Calculated properties

formula & system & method & remark & result \\
\hline
H-passivated Ge(001)-(2×1) & reaction SnH4(g) + H* → SnH3* + H2(g) (exchange with a surface group; the two bonds swap partners) at a surface Ge atom, 2.56 nm² cell & transition-state theory on rev-vdW-DF2//r2SCAN+rVV10 & not checked against measurements & log10 r (r in s⁻¹ per free site), from the gas phase at 1 Torr and 300 °C -8.5; log10 r (r in s⁻¹ per free site), from the gas phase at 1 Torr and 400 °C -6.8; log10 r (r in s⁻¹ per free site), from the gas phase at 1 Torr and 500 °C -5.5; log10 of the surface reaction rate constant in s⁻¹, starting from the adsorbed state, at 300 °C -0.4; log10 of the surface reaction rate constant in s⁻¹, starting from the adsorbed state, at 400 °C 1.5 \\
Si(110), with one H on each top Si atom & etch step I2(g) → I (on the site's neighbour I) + I (on the site's neighbour Si), with the surface's Si-Si (the named bond) parted (the first reaction of I2 near the Si-Si chain bond of (*Si)(*SiH)SiI2; once the site has reacted with 1 HI), 1.25 nm² cell & transition-state theory on HSE06-D3(BJ)//r2SCAN+rVV10 & r2SCAN+rVV10 missed its lab check on barriers; a barrierless path may exist; a lower path may exist; another bond may react more easily & log₁₀ of the barrier-crossing rate (s⁻¹ per free site) from the gas phase at 250 °C and 1 Torr -2.7; log₁₀ of the barrier-crossing rate (s⁻¹ per free site) from the gas phase at 600 °C and 1 Torr -0.5; log10 k (k in s⁻¹, reaction from the adsorbed state, 25 °C) -7.4; log10 k (k in s⁻¹, reaction from the adsorbed state, 250 °C) 1.3; log10 k (k in s⁻¹, reaction from the adsorbed state, 600 °C) 6.0 \\
α-cristobalite SiO$_{2}$(101) with 4.9 single Si-OH groups per nm² & reaction Co(CO)3(NO) → Co(CO)2(NO)* + CO (neutral ligand's displacement), 1.63 nm² cell & transition-state theory on rev-vdW-DF2//r2SCAN+rVV10 & not checked against measurements & log10 r (r in s⁻¹ per free site), from the gas phase at 1 Torr and 100 °C -11.8; log10 r (r in s⁻¹ per free site), from the gas phase at 1 Torr and 200 °C -9.0; log10 r (r in s⁻¹ per free site), from the gas phase at 1 Torr and 300 °C -7.1; log10 r (r in s⁻¹ per free site), from the gas phase at 1 Torr and 400 °C -5.7; log10 of the surface reaction rate constant in s⁻¹, starting from the adsorbed state, at 100 °C -4.2; log10 of the surface reaction rate constant in s⁻¹, starting from the adsorbed state, at 200 °C -0.5 \\
β-Si$_{3}$N$_{4}$(0001) with a mixed termination of 6.0 OH nm⁻² and 6.0 NH nm⁻² & etch step (*N)Si(OH)3 + H2O(g) → *NH + Si(OH)4(g) (H2O breaking the last Si-N back bond, with a neighbouring group of the surface as the proton's relay; once the site has reacted with 2 H2O), 1.50 nm² cell & transition-state theory on HSE06-D3(BJ)//r2SCAN+rVV10 with a CCSD(T) cluster correction & r2SCAN+rVV10 missed its lab check on barriers; the reference surface relaxed to a lower form; the surface is metastable, as it has a lower form & log₁₀ of the barrier-crossing rate (s⁻¹ per free site) from the gas phase at 25 °C and 1 Torr -22.0; log₁₀ of the barrier-crossing rate (s⁻¹ per free site) from the gas phase at 250 °C and 1 Torr -12.4; log₁₀ of the barrier-crossing rate (s⁻¹ per free site) from the gas phase at 600 °C and 1 Torr -7.2; log10 k (k in s⁻¹, reaction from the adsorbed state, 25 °C) -19.9; log10 k (k in s⁻¹, reaction from the adsorbed state, 250 °C) -6.5; log10 k (k in s⁻¹, reaction from the adsorbed state, 600 °C) 0.6 \\
clean a-HfO$_{2}$ & etch step *HfF + HF(g) → *HfF-F + H (on 1 O), where F is shared with Hf (HF splitting its H-F bond; once the site has reacted with 1 HF), 1.19 nm² cell & transition-state theory on RPBE//r2SCAN+rVV10 & not checked against measurements; one patch of a glass that a learned potential made & log10 r (r in s⁻¹ per free site) from the gas phase at 1 Torr, 25 °C -4.5; log10 r (r in s⁻¹ per free site) from the gas phase at 1 Torr, 250 °C -1.5; log10 r (r in s⁻¹ per free site) from the gas phase at 1 Torr, 600 °C 0.1; log10 of the surface reaction rate constant in s⁻¹ at 25 °C, from the adsorbed state 3.1 \\
bare α-Al2O3(0001) & reaction SiH4 → SiH3* + H* (dissociative adsorption), 1.37 nm² cell & transition-state theory on HSE06-D3(BJ)//r2SCAN+rVV10 & r2SCAN+rVV10 missed its lab check on barriers; other bonds change too & log10 of the barrier-crossing rate in s⁻¹ per vacant site from the gas phase at 200 °C and 1 Torr 4.6; log10 of the barrier-crossing rate in s⁻¹ per vacant site from the gas phase at 300 °C and 1 Torr 4.2; log10 of the barrier-crossing rate in s⁻¹ per vacant site from the gas phase at 400 °C and 1 Torr 3.9; base-10 logarithm of the forward reaction rate constant (s⁻¹) from the adsorbed complex at 100 °C 7.4; base-10 logarithm of the forward reaction rate constant (s⁻¹) from the adsorbed complex at 200 °C 8.2; base-10 logarithm of the forward reaction rate constant (s⁻¹) from the adsorbed complex at 300 °C 8.8 \\
Ge(001)-(2×1) with all other surface sites capped by H & reaction SiH3CH3(g) → SiH2CH3* + H* (dissociative adsorption; SiH2CH3 goes to the Ge atom and H to the Sn atom) at the two atoms of one dimer (bare Ge and bare Sn), 2.56 nm² cell & transition-state theory on rev-vdW-DF2//r2SCAN+rVV10 & r2SCAN+rVV10 missed its lab check on barriers & log10 r (r in s⁻¹ per free site), from the gas phase at 1 Torr and 300 °C -4.0; log10 r (r in s⁻¹ per free site), from the gas phase at 1 Torr and 400 °C -3.1; log10 r (r in s⁻¹ per free site), from the gas phase at 1 Torr and 500 °C -2.4; log10 of the surface reaction rate constant in s⁻¹, starting from the adsorbed state, at 300 °C 3.4; log10 of the surface reaction rate constant in s⁻¹, starting from the adsorbed state, at 400 °C 4.7; log10 of the surface reaction rate constant in s⁻¹, starting from the adsorbed state, at 500 °C 5.7 \\